First-principles data

amorphous form of InGaZnO<sub>4</sub>, O atom (bonded to 3 In and 1 Ga; 2.81 Å from the defect) at an O vacancy holding one H (charge +1; as H on metal; the missing O was bonded to 3 In and 1 Ga; nearest metals Ga at 1.9 Å, In at 2.2 Å, In at 2.4 Å, In at 2.6 Å and Ga at 3.6 Å)
functional: r²SCAN
remark: such values missed their lab check; a learned potential made the glass; the sign means little, as η is near 1
NQCC C_Q for ¹⁷O: -2.50 MHz
EFG asymmetry parameter η: 0.92

amorphous In-Zn-O with In:Zn = 1:1, O atom (bonded to 1 In and 3 Zn; 3.01 Å from the defect) at an O vacancy (charge +2; the missing O was bonded to 3 In and 1 Zn; nearest metals Zn at 2.1 Å, In at 2.4 Å, In at 2.6 Å, In at 2.7 Å and Zn at 2.8 Å)
functional: LAK on r2SCAN geometries
remark: such values missed their lab check; a learned potential made the glass
NQCC C_Q for ¹⁷O: 3.80 MHz

polar o-phase (Pca21) HfO<sub>2</sub> (111) film with 2 layers of metal ions and vacuum on both sides, polar axis ∥ c, H<sub>2</sub>O adsorbed on both sides (4 per side per 45 Å² cell), the positive side losing 1 H⁺ per cell to the negative side
functional: LDA on r2SCAN+rVV10 geometries
remark: not checked against measurements; some molecules are loosely bound and turn easily; sensitive to the arrangement of H
vacuum level of the positively polarized surface relative to the negatively polarized surface: 0.98 eV

breaking of the Si-O bond in a cluster model of SiO<sub>2</sub>, Si(OSiH<sub>3</sub>)(OH)<sub>2</sub>-OSiH<sub>3</sub>, on reaction with OH⁻ in the aqueous phase, associative pathway, 3 additional explicit waters, etchant concentration 1 mol/L
functional: B3LYP-D4/C-PCM
remark: this method missed its lab check
ΔG at 25 °C from the lower to the upper of the two points defining the ωB97M-V barrier: 72.9 kJ/mol

SiO2 on Si3N4, N atom (bonded to 2 Si at 1.62 to 1.65 Å with an angle of 140°; 3.2 Å from the defect's centre; 2.5 Å into the amorphous Si3N4 from the interface) at a Si dangling bond (backed by two N and one O) (charge -1; 0.2 Å into the amorphous Si3N4 from the interface) in a stack
functional: r2SCAN ΔSCF on HSE06 geometries
remark: atoms' shifts narrowly missed their lab check; one small model of the interface
N 1s core-level shift relative to the same atom in the defect-free structure: -2.50 eV

gas-phase negative-ion formation process SbO + e⁻ → O⁻ + Sb
functional: ωB97M-V//ωB97X-D3(BJ)
remark: not checked against measurements
thermochemical threshold E<sub>th</sub>(0 K): 2.63 eV

Si dangling bond back-bonded to two Si and one O near the interface of the HfO<sub>2</sub>/SiO<sub>2</sub>/Si(001) stack, 0.6 Å into the Si from interface 1, the upper (001) face of Si against SiO2, total charge 0, reaction: Si• + NH3 → Si-NH2 + H
functional: r²SCAN
remark: one path at one site in one model; the bonds that change differ from those named; the released atom ends up bonded, not free; may include a change elsewhere in the stack; the products have a lower arrangement; not checked against measurements
relative energy of the final state (zero: separated neutral dangling bond and NH<sub>3</sub> gas molecule): -0.46 eV

missing O atom near the interface of a SiO<sub>2</sub> film on Si(110), 5.5 Å deep in amorphous SiO<sub>2</sub> measured from interface 2, site bonded to 2 Si atoms, Fermi level at the VBM of Si, O<sub>2</sub> molecules as reservoir
functional: HISS
remark: one site in one model; not converged with the cell's size; not checked against measurements
formation energy (q = +2): 7.80 eV

gas-phase EI fragmentation pathway WO<sub>2</sub>H + e⁻ → WO<sub>2</sub> + H⁺ + 2e⁻
functional: B2GP-PLYP-D3(BJ)//ωB97X-D3(BJ)
remark: not checked against measurements
thermochemical threshold E<sub>th</sub>(0 K): 16.86 eV

θ-Al<sub>2</sub>O<sub>3</sub> (C2/m), H-H pair (H<sub>i</sub>–H<sub>i</sub>), charge 0, Cs symmetry, atom: one of the defect's two H, with 1 H and 2 Al as neighbours
functional: r²SCAN
largest eigenvalue of the on-site force-constant matrix (all other atoms held fixed): 37.8 eV/Å²
second-largest eigenvalue of the single-atom Hessian (all other atoms frozen): 4.26 eV/Å²
on-site force constant along the softest direction (all other atoms fixed): 3.38 eV/Å²
ΔZPE (H − D, harmonic approximation): 82 meV

zinc blende ZnO doped with 16.7% Sr on the cation sites, 0 GPa, Zn<sub>40</sub>Sr<sub>8</sub>O<sub>48</sub> quasirandom supercell, single configuration
functional: r2SCAN+rVV10
Bader charge of Zn (average): 1.26 e
Bader charge of Sr (average): 1.54 e
Bader charge of O (average): -1.31 e

rock salt Al0.75Sc0.25N with Hf on 8.33% of the cation sites and C on 8.33% of the anion sites, stress-free, one quasi-random Al32Sc12Hf4C4N44 cell
functional: GGA-PBEsol
remark: the same calculation in r2SCAN+rVV10 missed its lab check
energy difference from the wurtzite phase, E − E<sub>wurtzite</sub>: 56.8 meV per formula unit

unimolecular decomposition of SnF<sub>4</sub>(AsH<sub>3</sub>)(g) to SnF<sub>3</sub>(AsH<sub>3</sub>)(g) and F(g)
functional: ωB97M-V//ωB97X-D3(BJ)
remark: not checked against measurements
energy required to break the bond at T = 0 K: 4.62 eV

elementary step NH<sub>2</sub>N* + * → NH<sub>2</sub>* + N* on Rh(211)
functional: rev-vdW-DF2
remark: this method missed its lab check
transition-state energy relative to the adsorbed reactant: 0.39 eV

bare Cu(111) versus methylated amorphous SiO<sub>2</sub> (a model of SiOCH), with 2.8 Si-CH<sub>3</sub> and 1.4 OH per nm², initial uptake of (diisopropylamino)silane with no inhibitor, 10 Pa precursor partial pressure
functional: transition-state theory on optB88-vdW//r2SCAN+rVV10 (no better than guessing on published processes)
remark: r2SCAN+rVV10 missed its lab check on sticking probabilities; first steps on ideal surfaces, not a film's selectivity; one patch of a glass that a learned potential made; the slab may have a lower form; this approach missed its lab check on selectivity; uptake on Cu(111) may be too high
decadic logarithm of the uptake rate ratio r(Cu(111))/r(SiOCH) at 150 °C: 0.7
decadic logarithm of the uptake rate ratio r(Cu(111))/r(SiOCH) at 250 °C: 1.8
decadic logarithm of the uptake rate ratio r(Cu(111))/r(SiOCH) at 350 °C: 2.6

FeSi-type RuSi, interstitial Zn atom (Zn<sub>i</sub>)
functional: r2SCAN with HSE06 band edges
remark: an unsure finite-size correction; a lower state may be missing; spin-orbit coupling matters here, and is left out; this method missed its lab check
ε(+2/+1) − E<sub>v</sub>: 0.42 eV
E<sub>c</sub> − ε(+2/+1): 0.33 eV

β-Ga<sub>2</sub>O<sub>3</sub>, Mg-vacancy pair (MgGa–VO), charge -1, on the O site with 3 Ga at 1.84 to 1.94 Å and the Ga site with 6 O at 1.94 to 2.07 Å, atom: O with 2 Ga at 1.81 to 1.91 Å and 1 Mg at 1.97 Å, 2.0 Å from the defect
functional: PBEsol ΔSCF on r2SCAN geometries
remark: such values missed their lab check
O 1s core-level shift relative to the same site in the perfect crystal: -0.76 eV
O 1s binding energy minus its site-averaged value in the defect-free lattice: -0.98 eV

diffusive transport of copper along the Σ3[1-10](112) symmetric tilt GB in aluminum (fcc)
functional: RPBE
remark: the same calculation in r2SCAN missed its lab check; may depend on the cell's width
activation energy difference relative to bulk diffusion, along the easiest direction: -0.48 eV
difference between grain-boundary and bulk activation energies plus segregation energy (lowest-barrier direction): -0.67 eV

perovskite modification of NaTaO<sub>3</sub>, monodomain (001) epilayer at 0 K, -2% equibiaxial strain, Pnma, pseudocubic a ≤ b, fixed-strain boundary conditions
functional: GGA-PBEsol
remark: the same calculation in r2SCAN+rVV10 missed its lab check; a very soft mode makes the permittivity uncertain normal to the film; functionals disagree over twofold along one direction; the soft mode is very sensitive to the pseudopotentials
mean static relative permittivity: 1370
total (electronic + ionic) out-of-plane dielectric constant: 3960
ε<sub>s</sub> along a: 79.5
zero-frequency dielectric constant for E ∥ b: 79.5
static dielectric constant along c: 3960

gas-phase dissociation Ni(allyl)⁺ → Ni⁺ + allyl
functional: ωB97M-V//ωB97X-D3(BJ)
remark: not checked against measurements; unsure, as CCSD(T) disagrees
dissociation energy D_0: 2.78 eV

Si(100)-(2×1) with coadsorbed NH<sub>2</sub> and H (one pair per dimer, all NH<sub>2</sub> along one edge of the dimer row), band of the wag of NH2 bonded to Si (mixed with the Si-N stretch of NH2 bonded to Si; the lower in wavenumber of 2 such; one mode per cell) at the reacting site after the step N-H* + MoO2Cl2 → N-MoO2Cl* + HCl, 1.2 nm² surface cell
functional: rev-vdW-DF2
remark: not checked against measurements; the product may have lower forms
infrared intensity I<sub>⊥</sub> (per cell, field perpendicular to the surface plane): 47 km/mol

amorphous mixed oxide of indium, gallium and zinc in the atomic proportions 5:1:6, In atom (bonded to 5 O; to 6 O without the defect; 3.68 Å from the defect) at an O vacancy (charge +2; the missing O was bonded to 1 In, 1 Ga and 1 Zn; nearest metals Zn at 2.4 Å, Ga at 2.7 Å, In at 2.8 Å, Zn at 3.2 Å and Zn at 3.3 Å)
functional: LAK on r2SCAN geometries
remark: such values missed their lab check, which had only other elements; a learned potential made the glass
¹¹⁵In quadrupole coupling C_Q (eQV_zz/h): 138 MHz

bare NiAl(110) surface, O atom (bonded to C; O-C 1.14 Å; one of 2 alike) of intact adsorbed Ni(CO)4, at a coverage of 1.08/nm²
functional: RPBE ΔSCF on r2SCAN+rVV10 geometries
remark: its lab check passed, but had no case like this; partly dissociated, with a bond stretched by over 18%; at best metastable, as a reacted form is lower
E<sub>B</sub>(O 1s) (E<sub>F</sub> = 0, calibrated to one experimental line): 533.02 eV

the aqueous cleavage of the Si-O bond of Si(OSi(OH)3)2F-OSi(OH)3 (a cluster model of SiO2) by water (helped by H3PO4), 3 further explicit waters, etchant at 1 mol/L, associative path
functional: LC-ωPBE-D3(BJ)/SMD//B3LYP-D4
remark: this method missed its lab check; in ωB97M-V/SMD it lies below a neighboring minimum, so is no barrier from that side
Gibbs free energy of the first transition state (Si-O bond formation) relative to the separated reactants at 25 °C: 52.5 kJ/mol
ΔG(separated reactants → TS2) at 25 °C (H transfer): 52.1 kJ/mol
free energy of the H-transfer transition state TS3 relative to the isolated reactants at 25 °C: 48.2 kJ/mol

reaction Co(tmeda)Cl* → CoCl* + tmeda* on Si-terminated CoSi2(111), tmeda: tetramethylethylenediamine
functional: harmonic transition-state theory on RPBE//rev-vdW-DF2
remark: only an estimate, as no saddle converged
log10(k<sub>1</sub>/s⁻¹), forward step, T = 200 °C: 11.6
log10(k<sub>1</sub>/s⁻¹), forward step, T = 300 °C: 11.8
log10(k<sub>1</sub>/s⁻¹), forward step, T = 400 °C: 12.0
log10 k<sub>b</sub> (s⁻¹ per site, unit coverages) at 300 °C: 9.7

monoclinic ZrO<sub>2</sub> (P21/c) alloyed with Ca and Nb at 3.12% and 6.25% of the metal sites, respectively, 0 GPa, Zr<sub>29</sub>Nb<sub>2</sub>CaO<sub>64</sub> quasirandom supercell, single configuration
functional: HSE
remark: not checked against measurements
calculated E<sub>gap</sub> (counting any defect levels): 4.65 eV

amorphous In-Ga-Zn oxide (In:Ga:Zn = 5:1:3), O atom (bonded to 3 In and 1 Zn; 3.58 Å from the defect) at an O vacancy holding two H (charge 0; as two H on metals; the missing O was bonded to 2 In and 1 Zn; nearest metals In at 2.1 Å, In at 2.1 Å, Zn at 2.2 Å, In at 3.2 Å and Zn at 3.2 Å)
functional: LAK on r2SCAN geometries
remark: such values missed their lab check; a learned potential made the glass
NQCC C_Q for ¹⁷O: -1.11 MHz

amorphous InGaZnO<sub>4</sub> with an amorphous SiO<sub>2</sub> overlayer, mean line of the regular Zn atoms inside the amorphous InGaZnO4 in a stack
functional: r2SCAN ΔSCF on HSE06 geometries
remark: one small model of the interface
Zn 2p3/2 binding energy relative to the valence band maximum of amorphous InGaZnO<sub>4</sub>, calibrated to one measured peak: 1019.91 eV

an isolated pair of neutral F and Si atoms, lowest electronic state found, head-on collision, by centre-of-mass energy
functional: scalar-relativistic r2SCAN
remark: not checked against measurements
distance of closest approach r<sub>0</sub> at E = 1000 eV: 0.3295 angstrom
distance of closest approach r<sub>0</sub> at E = 3000 eV: 0.1987 angstrom

N dangling bond bonded to two Si, close to the interface of Si<sub>3</sub>N<sub>4</sub> on (001) Si, 4.4 Å into the amorphous Si3N4 from interface 1, total charge 0, reaction: N• + H2 → N-H + H
functional: HISS + transition-state theory with a kT/h prefactor
remark: one path at one site in one model; the products have a lower arrangement; not checked against measurements
log10(k<sub>rev</sub>/s⁻¹) with zero-point energy correction at 125 °C: 5.8
log10(k<sub>rev</sub>/s⁻¹) with zero-point energy correction at 400 °C: 8.9

Ba-doped polar orthorhombic ZrO<sub>2</sub> (Pca2₁) with Ba on 6.25% of cation sites and charge-compensating vacancies on 3.12% of O sites, (001) thin film under +2% epitaxial strain, equal biaxial, one Zr<sub>30</sub>Ba<sub>2</sub>O<sub>62</sub> SQS supercell, single-domain, Cartesian 1 along the longest lattice vector of the polar cell, 3 along +P with fluorite as the zero of polarization
functional: r2SCAN+rVV10
remark: not checked against measurements
piezoelectric tensor component e<sub>33</sub>: -2.41 C/m²
piezoelectric tensor component e<sub>31</sub>: -2.97 C/m²
piezoelectric tensor component e<sub>32</sub>: -2.94 C/m²
piezoelectric tensor component e<sub>15</sub>: -0.77 C/m²
piezoelectric tensor component e<sub>24</sub>: 0.26 C/m²

CO adsorbed on bare wurtzite ZnO(10-10), coverage 0.75 per nm², intact
functional: rev-vdW-DF2//r2SCAN+rVV10
binding energy to the surface (negative if bound): -0.57 eV